We ran LDA on r2SCAN+rVV10 geometries on a Pca2_1 HfO$_2$ (011) slab in vacuum (12 cation layers) (P along c, adsorption of 1 OH⁻ on the P+ surface and 1 H⁺ on the P− surface per 37 Å²) (remark: not checked against measurements) and found that its surface formation energy (mean of both faces, relative to the crystal and free H2O at 0 K) is 1.31 J m⁻², its relative energy (references: bulk monoclinic P21/c and free H$_2$O, 0 K) is 301.8 meV per cation, its energy of the parent bulk crystal relative to the bulk monoclinic (P21/c) phase is 48.6 meV per cation and its adsorption energy ΔE$_{ads}$ of H$_2$O on the bare slab, normalized per pair of surface charges added (negative if stabilizing) is -4.338 eV.

When ScSi [Cmcm] (0.2 at.% excess Sc) is calculated with RPBE + transition-state theory with r2SCAN vibrations (remark: the same calculation in r2SCAN missed its lab check on diffusion in compounds; a lower path may exist), the activation energy for net-transport (not tracer) diffusion of Si along the b axis at 300 °C is 3.46 eV, the lg D of Si parallel to b at 100 °C, mass-transport diffusivity rather than tracer diffusivity, D in cm² s⁻¹ is -48.1, the lg D of Si parallel to b at 300 °C, mass-transport diffusivity rather than tracer diffusivity, D in cm² s⁻¹ is -31.8 and the lg D of Si parallel to b at 400 °C, mass-transport diffusivity rather than tracer diffusivity, D in cm² s⁻¹ is -27.3.

When the reaction cyclo[C(CH(CH2)(CH3))CHCHC(CH3)CHCH]* → cyclo[C(C(CH2)(CH3))CHCHC(CH3)CHCH]* + H* on Ru(10-15) is calculated with rev-vdW-DF2 (remark: not checked against measurements), the reaction energy relative to isolated adsorbed species, without coadsorbate interactions is -0.66 eV.

We ran ωB97M-V//ωB97X-D3(BJ) on VOBr⁻ formation by gas-phase elimination of atomic Br from VOBr$_2$⁻ (remark: not checked against measurements; unsure, as CCSD(T) disagrees) and found that its dissociation energy (T = 0 K) is 4.53 eV.

We ran RPBE//rev-vdW-DF2 on the reaction Mo(C6H6)* + O* → Mo* + cyclo[CH(O)CHCHCHCHCH]* on Mo(110) (remark: this method puts whole depositions too far uphill) and found that its reaction energy relative to isolated adsorbed species, without coadsorbate interactions is 1.82 eV.

We ran PBE0-D3(BJ)//ωB97X-D3(BJ) on the gas-phase reaction Hf(CH3O)3Cp + cyclo[NHSiH2NHSiH2] → Hf(cyclo[NSiH2NHSiH2])(CH3O)3 + CpH (second reactant: a molecular model of a silazane ring of two Si; surface modeled: silicon nitride) (remark: not checked against measurements; a structure keeps a stray imaginary mode) and found that its Δ‡H at 298 K (singlet PES, referenced to separated reactants) is 84.1 kJ/mol.

When the As$_{N}$ defect in beta-silicon nitride (on N bonded to 3 Si at 1.74 Å on average, magnetization 1 μB per cell at charge -1 and 0 μB per cell at charge -2, not the lowest-energy form at charge -2) is calculated with HSE06 hybrid DFT (remark: one charge is never the lowest (negative U); from an extrapolated curve; such barriers missed their lab check, and real ones can be far lower), the classical barrier for hole capture at charge state -2 (configuration-coordinate diagram) is 2.50 eV.

We ran r2SCAN+rVV10//rev-vdW-DF2 on Cu(111)-adsorbed SiH$_3$N(C(CH$_3$)(NCH$_3$))(CH$_3$) (remark: the same calculation in rev-vdW-DF2 missed its lab check; some starts fell apart, so it may be short-lived) and found that its surface binding energy of the adsorbate, E$_b$ (negative if bound) is -1.48 eV and its ΔE$_{form}$ (ref. CH$_4$(g), NH$_3$(g), SiH$_4$(g), H$_2$(g)) is 3.39 eV.

When the gas-phase dissociative ionization e⁻ + MeOH → CH2OH⁺ + H + 2 e⁻ (parent molecule: methanol) is calculated with PBE0-D3(BJ)//ωB97X-D3(BJ), the thermodynamic threshold (T = 0 K) is 11.56 eV.

When the gas-phase dissociative ionization e⁻ + PH2(SiH3) → PH2 + SiH3⁺ + 2 e⁻ is calculated with B2GP-PLYP-D3(BJ)//ωB97X-D3(BJ) (remark: not checked against measurements), the thermodynamic threshold (T = 0 K) is 10.97 eV.

When H in place of O at the 180° domain wall on (010) in polar orthorhombic (Pca21) HfO2 (with the tetragonal pattern kept and the polar layers in register, charge +1, defect at (0.25, 0.75, 0.25) of the non-polar parent's cell, 3-fold O site, one defect per 53 Å² of wall) is calculated with r2SCAN+rVV10 (remark: not checked against measurements; uncorrected for its images' field, which can attract the wall), the defect–domain-wall binding energy (positive = attractive) is 0.045 eV and the absolute value of the defect energy difference between the two domains is 0.007 eV.

When dissociative ionization of gaseous Hf(OH)$_2$ by electron impact to give Hf(OH) + OH⁺ + 2 e⁻ is calculated with ωB97M-V//ωB97X-D3(BJ) (remark: not checked against measurements), the thermodynamic threshold (T = 0 K) is 18.58 eV.

We ran HSE06 hybrid DFT on zinc atom replacing molybdenum in a free-standing 2H-MoS$_2$ monolayer (remark: such values missed their lab check) and found that its (-1/-2) level relative to the valence band maximum is 2.34 eV, its (-1/-2) level's depth below the conduction band minimum is -0.12 eV and its Fermi-level position of the -1/-2 charge-state transition, with the vacuum level as zero is -4.04 eV.

We ran r2SCAN+rVV10 on a free-standing (10-10) film of 6 cation layers cut from wurtzite (P63mc) AlN (2×1 cell, with 2 HF taken up on each face per 31 Å² cell) (remark: not checked against measurements; sensitive to the arrangement of H; the k-mesh can miss a band edge) and found that its E$_{vac}$ − E$_{CBM}$(bulk) averaged over both faces is 3.55 eV.

We ran r2SCAN meta-GGA on an O atom (bonded to 1 In, 1 Ga and 2 Zn; 2.90 Å from the defect) at an O vacancy holding one H (charge -1; as H on metal; the missing O was bonded to 1 Ga and 3 Zn; nearest metals Zn at 2.0 Å, Ga at 2.2 Å, Zn at 2.5 Å, Zn at 2.5 Å and Zn at 2.7 Å) in amorphous InGaZnO$_4$ with a low mass density of 5.53 g cm⁻³ (remark: such values missed their lab check; a learned potential made the glass; it may ionize in a larger cell; metals trap two of the electrons, and in HSE06 such forms are almost never as stable as charge +1) and found that its ¹⁷O C_Q is -2.32 MHz and its EFG tensor asymmetry is 0.52.

When Dy-doped wurtzite GaN with Dy on 4.17% of cation sites (zero stress, one Ga$_{46}$Dy$_2$N$_{48}$ special quasirandom structure (SQS), single-domain) is calculated with r2SCAN+rVV10 (remark: not checked against measurements), the stiffness tensor element c$_{11}$ is 342 GPa, the stiffness tensor element c$_{12}$ is 135 GPa, the stiffness tensor element c$_{13}$ is 105 GPa, the stiffness tensor element c$_{33}$ is 369 GPa and the stiffness tensor element c$_{44}$ is 90 GPa.

When the reaction CH3CH(CH3)NCHCHN* → CH3CH(CH3)NCHCH* + N* on Ni/Si-terminated NiSi(111) is calculated with optB88-vdW//rev-vdW-DF2 (remark: the same calculation in rev-vdW-DF2 missed its lab check), the transition-state energy relative to the adsorbed reactant is 1.09 eV.

When an O atom (neighbours Zn at 2.00 Å (which has 4 O), In at 2.10 Å (5 O), In at 2.11 Å (6 O), Zn at 2.13 Å (4 O); 2.59 Å from the defect) at an O vacancy (charge 0; the missing O was bonded to 2 In and 2 Zn; nearest metals In at 1.4 Å, Zn at 2.2 Å, Zn at 2.6 Å, Zn at 2.6 Å and In at 2.7 Å) in amorphous In-Ga-Zn oxide (In:Ga:Zn = 5:1:6) (1 eV broadening, energy scale calibrated to ZnO's measured peak) is calculated with r2SCAN with a full core hole (remark: not checked against measurements; a learned potential made the glass), the absolute height of the 1st of 3 peaks in the oxygen K-edge absorption spectrum is 1.04 Mb, the maximum cross-section σ$_{max}$ of O K-edge absorption peak 2 of 3 is 0.71 Mb and the photoabsorption cross-section σ at the 3rd of 3 O K-edge peaks is 0.47 Mb.

When O in place of one Ti atom 4.5 Å below the Ti(0001) surface (O relaxes off the site) is calculated with rev-vdW-DF2 (remark: magnetic, but relaxed without spin), the perpendicular height of oxygen measured from the outermost atoms of the clean surface is -3.37 Å, the O displacement from the ideal lattice site is 2.04 Å, the r(O–nearest Ti) is 2.04 Å, the Bader effective charge of O is -1.38 e and the maximum host-atom displacement is 0.18 Å.

When ScRuP [P$\bar{6}$2m] (at the r2SCAN equilibrium geometry) is calculated with HSE06 + Boltzmann transport with a constant mean free path (remark: not checked against measurements), the transverse orbital magnetoresistance Δρ/ρ at Bλ = 100 T nm (averaged over three axes) is 0.51 %, the transverse orbital magnetoresistance Δρ/ρ at Bλ = 1000 T nm (averaged over three axes) is 33 %, the longitudinal orbital MR ratio [ρ(B) − ρ(0)]/ρ(0) at Bℓ = 100 T nm, three-axis mean is 0.47 % and the longitudinal orbital MR ratio [ρ(B) − ρ(0)]/ρ(0) at Bℓ = 1000 T nm, three-axis mean is 25 %.

We ran DFT (PBEsol) on a 5-atom Ti cluster on Al(111) (lowest form found, unreacted with the surface) (remark: the same calculation in r2SCAN+rVV10 missed its lab check; a larger cell may hold a lower, longer shape; rests on an intact structure that is metastable against reacting with the surface) and found that its E$_b$/n relative to isolated adatoms (positive = attractive) is 1.14 eV, its energy required to detach a single atom from the cluster onto the bare surface as an isolated adatom is 1.41 eV, its ΔE per atom relative to bulk metal is 0.98 eV, its average energy per atom needed to remove all atoms of the cluster from the surface to vacuum as free atoms is 4.85 eV and its E_3 + E_2 − E$_N$ (adsorbed clusters, N the total number of atoms) is 1.19 eV.

When the reaction CH3C(CH)NCHCHNC(CH3)CH3* → CH3C(CH)NCHCHNC(CH2)CH3* + H* on Al/Ni-terminated NiAl(110) is calculated with harmonic transition-state theory on rev-vdW-DF2 (remark: this method missed its lab check on barriers), the log10 of the forward rate coefficient in s⁻¹ at 200 °C is 4.7, the log10 of the forward rate coefficient in s⁻¹ at 300 °C is 6.1, the log10 of the forward rate coefficient in s⁻¹ at 400 °C is 7.0 and the log10 of the reverse reaction rate per site in s⁻¹ at unit coverages and 300 °C is 6.8.

We ran a collision-limit estimate on r2SCAN-D4//PBE0-D3(BJ) on the gas-phase reaction VOCl3 → VCl3 + O (remark: not checked against measurements) and found that its upper limit of log10 k∞ (k∞ in s⁻¹) at 200 °C is -47.2, its upper limit of log10 k∞ (k∞ in s⁻¹) at 300 °C is -35.8 and its upper limit of log10 k∞ (k∞ in s⁻¹) at 400 °C is -27.8.

When Ge migration by the interstitial mechanism in alpha-Al2O3 [R-3c] (path: the lowest for long-range travel, charge +4) is calculated with r2SCAN meta-GGA (remark: a rival form or path lies close; not checked against measurements), the diffusion barrier at -1.5% volume change under isotropic (hydrostatic) strain is 3.749 eV, the diffusion barrier at +1.5% volume change under isotropic (hydrostatic) strain is 3.401 eV, the E$_m$ at +2% biaxial (001) in-plane strain is 3.449 eV, the diffusion barrier for the most favourable orientation under uniaxial [100] loading, strain -1% is 3.534 eV and the diffusion barrier for the most favourable orientation under uniaxial [100] loading, strain +1% is 3.510 eV.